Task: estimate the RPBE result for pseudomorphic platinum on a bare WC (0001) surface terminated by tungsten (remark: the same calculation in r2SCAN+rVV10 missed its lab check on wetting).
Answer: ΔE per atom for adding monolayer 1 from unstrained bulk metal (< 0 for wetting) -1.08 eV, energy cost per atom of growing monolayer 2 from strain-free bulk metal -0.21 eV, energy cost per atom of growing monolayer 3 from strain-free bulk metal 0.26 eV, γ(1 ML/substrate) − γ(bare substrate), with μ_metal = E_bulk -2.37 J m-2 and adsorption energy per atom of the first monolayer, free-atom reference (positive = exothermic) 5.91 eV

Q: What does harmonic transition-state theory on optB88-vdW//rev-vdW-DF2 give for Al(CH3)2Cl2(ads) → Al(CH3)Cl2(ads) + CH3(ads) on mixed-terminated (Al/Co) CoAl(110) (remark: the same calculation in rev-vdW-DF2 missed its lab check on barriers; the barrier may be too low, as DFT didn't follow the whole path; no saddle, as the path falls straight to the products)?
A: The log10(k_rev/s⁻¹) at 300 °C, per site at unit coverages is 8.1.

Task: estimate the HSE06 at r2SCAN's lattice result for an oxygen-for-carbon substitution neighboring an oxygen-for-carbon substitution in 4H-SiC (4H, q = +2, C1 defect symmetry).
Answer: average O–Si bond length (3 bonds) for the defect O atom closer to its nearest Si 1.806 Å and average O–Si bond length (3 bonds) for the defect O atom farther from its nearest Si 1.856 Å

Task: estimate the transition-state theory on r2SCAN+rVV10 result for the reaction Si-N + H2O → Si-OH + H-N of one molecule with one Si-N bond in Si46N32C26H28 model of a-SiCN:H at 21 at% H (at one 1.79 Å bond picked for a low transition state and for a low product, with the attacked Si bonded to 1 H and 3 N, and the leaving N to 3 Si at angles of 89° and 120° to the bond) (remark: not checked against measurements; the glass is a bond-switching model; this glass's gap and easiest reactions may be those of defects; may be several orders of magnitude too high; the highest of 2 saddles; no tunnelling or back reaction).
Answer: log10(k/s⁻¹) at 25 °C, with the molecule already next to the bond -5.6 and log10(r/s⁻¹) for the per-bond rate r at 25 °C and an equilibrium gas pressure of 1 bar -5.6

Task: estimate the harmonic transition-state theory on RPBE//rev-vdW-DF2 result for the reaction CHCCHCHC* → CCHCHC* + CH* on Mo/Si-terminated tetragonal MoSi2(110).
Answer: log10 of the forward rate coefficient in s⁻¹ at 200 °C -1.0, log10 of the forward rate coefficient in s⁻¹ at 300 °C 1.5, log10 of the forward rate coefficient in s⁻¹ at 400 °C 3.3 and log10(k_rev/s⁻¹) at 300 °C, per site at unit coverages -2.7

Task: estimate the DFT-HSE06 result for fluorine substituting for oxygen in amorphous indium gallium zinc oxide (In:Ga:Zn = 5:1:6) (4-fold O site, pre-defect distances 2.02/2.03 Å to Zn and 2.17/2.19 Å to In) (remark: a learned potential made the glass; not checked against measurements; one site in one model).
Answer: energy of the oxygen vacancy filling reaction with half a molecule of F2 (defect charge 0 unfilled and +1 filled, Fermi level at the conduction band minimum, negative if favoured) -4.60 eV and energy of the oxygen vacancy filling reaction with half a molecule of F2 (defect charge +2 unfilled and +1 filled, Fermi level at the conduction band minimum, negative if favoured) -4.07 eV

Q: What does PBE0-D3(BJ)/SMD//B3LYP-D4 with 12 explicit outer waters give for NH2OH binding to [Sn(H2O)5]²⁺ in water (giving [Sn(NH2OH)(H2O)4]²⁺ + H2O) (ligand, in any protonation state: hydroxylamine) (remark: the same calculation in ωB97M-V/SMD missed its lab check; the method's mean absolute error on like measurements is 2.2 log units)?
A: The log stability constant (log₁₀ K) at 25 °C is -0.9.

Task: estimate the HISS result for H interstitial in an amorphous Ga-Zn mixed oxide (Ga:Zn = 1:1 by moles of metal) (EF = E_CBM, μ = ½E(H2)) (remark: a learned potential made the glass; not checked against measurements; some of its traps are shallow in r2SCAN, and may ionise in a larger cell).
Answer: standard deviation of the site-dependent formation energy for the charge state q = -1 0.36 eV